{"compound": "C12H22CaO14", "space_group": "No. 5", "method": "r2SCAN+rVV10", "elastic stiffness constant C44 [GPa]": 7.2, "elastic stiffness constant C55 [GPa]": 7.2, "elastic stiffness constant C66 [GPa]": 21.4, "elastic stiffness constant C15 [GPa]": -4.4, "elastic stiffness constant C25 [GPa]": -1.2, "elastic stiffness constant C35 [GPa]": -4.7}
{"compound": "C17H13CuN3O6", "space_group": "No. 5", "method": "r2SCAN+rVV10", "elastic stiffness constant C44 [GPa]": 7.5, "elastic stiffness constant C55 [GPa]": 7.8, "elastic stiffness constant C66 [GPa]": 8.6, "elastic stiffness constant C15 [GPa]": 6.0, "elastic stiffness constant C25 [GPa]": 2.2, "elastic stiffness constant C35 [GPa]": 2.1}
{"compound": "Ca2FeSbO6", "space_group": "P21/c", "method": "r2SCAN+U", "elastic stiffness constant C11 [GPa]": 276, "elastic stiffness constant C12 [GPa]": 118, "elastic stiffness constant C13 [GPa]": 110, "elastic stiffness constant C22 [GPa]": 291, "elastic stiffness constant C23 [GPa]": 111, "elastic stiffness constant C33 [GPa]": 287}
{"compound": "Yb2Cr2C3", "space_group": "No. 12", "method": "r2SCAN", "elastic stiffness constant C46 [GPa]": 16.3}
{"compound": "HfRu5Al4", "space_group": "No. 123", "method": "r2SCAN", "elastic stiffness constant C11 [GPa]": 352, "elastic stiffness constant C12 [GPa]": 144, "elastic stiffness constant C13 [GPa]": 146, "elastic stiffness constant C33 [GPa]": 371, "elastic stiffness constant C44 [GPa]": 104, "elastic stiffness constant C66 [GPa]": 114}
{"compound": "Sr2PN3", "space_group": "No. 64", "method": "r2SCAN", "elastic stiffness constant C44 [GPa]": 41.7, "elastic stiffness constant C55 [GPa]": 83.3, "elastic stiffness constant C66 [GPa]": 44.0}
{"compound": "Ca4Mg", "space_group": "No. 12", "method": "r2SCAN", "elastic stiffness constant C46 [GPa]": 0.5}
{"compound": "BiGaTe2", "space_group": "R-3m", "method": "r2SCAN+rVV10", "elastic stiffness constant C11 [GPa]": 80.0, "elastic stiffness constant C12 [GPa]": 12.1, "elastic stiffness constant C13 [GPa]": 25.8, "elastic stiffness constant C33 [GPa]": 62.8, "elastic stiffness constant C44 [GPa]": 48.2, "elastic stiffness constant C14 [GPa]": 20.3}
{"compound": "Pb4BiO4(PO4)", "space_group": "No. 2", "method": "r2SCAN+rVV10", "elastic stiffness constant C24 [GPa]": 0.9, "elastic stiffness constant C25 [GPa]": 2.1, "elastic stiffness constant C26 [GPa]": 0.1, "elastic stiffness constant C34 [GPa]": 1.1, "elastic stiffness constant C35 [GPa]": 2.9, "elastic stiffness constant C36 [GPa]": -1.0}
{"compound": "Cr2ZrSbO8", "space_group": "No. 65", "method": "r2SCAN+U", "elastic stiffness constant C44 [GPa]": 127, "elastic stiffness constant C55 [GPa]": 80.9, "elastic stiffness constant C66 [GPa]": 44.3}
{"compound": "TaMo3Fe8", "space_group": "No. 156", "method": "r2SCAN", "elastic stiffness constant C11 [GPa]": 363, "elastic stiffness constant C12 [GPa]": 130, "elastic stiffness constant C13 [GPa]": 121, "elastic stiffness constant C33 [GPa]": 369, "elastic stiffness constant C44 [GPa]": 101, "elastic stiffness constant C14 [GPa]": 2.3}
{"compound": "Ca5Ge3O", "space_group": "I4/mcm", "method": "r2SCAN", "elastic stiffness constant C11 [GPa]": 91.2, "elastic stiffness constant C12 [GPa]": 15.3, "elastic stiffness constant C13 [GPa]": 22.2, "elastic stiffness constant C33 [GPa]": 73.3, "elastic stiffness constant C44 [GPa]": 34.7, "elastic stiffness constant C66 [GPa]": 27.3}